Simulation summary

Calculations on zinc on the beryllium site (11-fold site) in tetraberyllium boride (No. 129) (6.25% Zn) with HSEsol yield a D(E) averaged from about 0.4 eV below to about 0.4 eV above E_F of 0.084 states/eV per atom. Calculations on Ti2Rh2CoCuAl2 (No. 115) with r2SCAN yield a D(E) averaged from about 0.4 eV below to about 0.4 eV above E_F of 0.494 states/eV per atom, a spin polarization ratio near the Fermi energy of 32.76 % and a largest on-site spin moment of 1.417 μ_B. With r2SCAN+rVV10, we obtain for BaLaNi2As2 (No. 164) a D(E) averaged from about 0.4 eV below to about 0.4 eV above E_F of 0.605 states/eV per atom. Calculations on ruthenium monoboride (No. 71) with r2SCAN yield a D(E) averaged from about 0.4 eV below to about 0.4 eV above E_F of 0.310 states/eV per atom. Calculations on bromine on the oxygen site in iridium oxide (No. 205) (12.5% Br) with r2SCAN yield a D(E) averaged from about 0.4 eV below to about 0.4 eV above E_F of 0.631 states/eV per atom. Calculations on Hf2TiS2Se4 (P-3m1) with optB88-vdW (remark: doubtful: the average over energy may be far from the value at the Fermi level itself, and can even change the other way) yield a D(E) averaged from about 0.4 eV below to about 0.4 eV above E_F of 0.288 states/eV per atom. With r2SCAN, we obtain for iridium on the ruthenium site in Sr2CaRuO6 (No. 14) (1 in 4) a D(E) averaged from about 0.4 eV below to about 0.4 eV above E_F of 0.298 states/eV per atom, a spin polarization ratio near the Fermi energy of 97.31 %, a M_tot per cell of 9 μ_B and a largest on-site spin moment of 1.278 μ_B. With PBEsol, we obtain for lead on the aluminum site in nickel aluminate (No. 141) (1 in 8) a D(E) averaged from about 0.4 eV below to about 0.4 eV above E_F of 0.381 states/eV per atom, a spin polarization ratio near the Fermi energy of -93.59 %, a M_tot per cell of 7.017 μ_B and a largest on-site spin moment of 1.456 μ_B. With r2SCAN+rVV10, we obtain for Ti3Zn2O (No. 213) a D(E) averaged from about 0.4 eV below to about 0.4 eV above E_F of 0.811 states/eV per atom. Calculations on Ti6Al2N (No. 164) with PBEsol yield a D(E) averaged from about 0.4 eV below to about 0.4 eV above E_F of 0.990 states/eV per atom. With PBEsol, we obtain for ZrTa4Co (No. 123) a D(E) averaged from about 0.4 eV below to about 0.4 eV above E_F of 1.154 states/eV per atom. With HSE03, we obtain for Co substituting for Pt in Zr4PtCu (P4/mmm) (1 in 4) a D(E) averaged from about 0.4 eV below to about 0.4 eV above E_F of 0.580 states/eV per atom, a spin polarization ratio near the Fermi energy of -1.37 %, a M_tot per cell of 1.285 μ_B and a largest on-site spin moment of 1.876 μ_B. Calculations on cubic perovskite strontium ferrate(IV) with r2SCAN+rVV10 (remark: doubtful) yield a D(E) averaged from about 0.4 eV below to about 0.4 eV above E_F of 0.154 states/eV per atom and a spin polarization ratio near the Fermi energy of -0.93 %. With PBEsol, we obtain for neutral ruthenium on the plutonium site in cubic Laves phase PuRu2 (24-atom cell) (remark: doubtful) a D(E) averaged from about 0.4 eV below to about 0.4 eV above E_F of 2.154 states/eV per atom, a spin polarization ratio near the Fermi energy of 51.84 %, a M_tot per cell of 26.23 μ_B and a largest on-site spin moment of 4.483 μ_B. With BEEF-vdW, we obtain for a neutral tungsten vacancy in WTiC2 (No. 25) (32-atom cell) a D(E) averaged from about 0.4 eV below to about 0.4 eV above E_F of 0.632 states/eV per atom. With MS-B86bl, we obtain for lutetium on the yttrium site in Mg3YPd4 (No. 123) (1 in 4) a D(E) averaged from about 0.4 eV below to about 0.4 eV above E_F of 0.393 states/eV per atom. Calculations on Ir2NiCu2Al5 (Amm2) with PBEsol yield a D(E) averaged from about 0.4 eV below to about 0.4 eV above E_F of 0.293 states/eV per atom. With PBEsol, we obtain for Y3Pt12Sn (No. 123) a D(E) averaged from about 0.4 eV below to about 0.4 eV above E_F of 0.580 states/eV per atom. With HSE12s, we obtain for AgCu8In3 (No. 8) a D(E) averaged from about 0.4 eV below to about 0.4 eV above E_F of 0.309 states/eV per atom. Calculations on aluminum on the zinc site in LaPt4Zn (No. 65) (1 in 6) with r2SCAN+SOC yield a D(E) averaged from about 0.4 eV below to about 0.4 eV above E_F of 0.416 states/eV per atom. With rev-vdW-DF2, we obtain for silver on the cobalt site in Co2AlSi2 (No. 164) (1 in 12) a D(E) averaged from about 0.4 eV below to about 0.4 eV above E_F of 0.274 states/eV per atom. Calculations on V6PtNi (No. 200) with HISS yield a D(E) averaged from about 0.4 eV below to about 0.4 eV above E_F of 0.722 states/eV per atom. Calculations on bromine on the tellurium site (site 2 of 3) in HfPd2Te6 (No. 164) (1 in 24) with r2SCAN yield a D(E) averaged from about 0.4 eV below to about 0.4 eV above E_F of 0.435 states/eV per atom. With PBEsol, we obtain for indium on the tin site in NiAs-type SnCu (12.5% In) a D(E) averaged from about 0.4 eV below to about 0.4 eV above E_F of 0.341 states/eV per atom.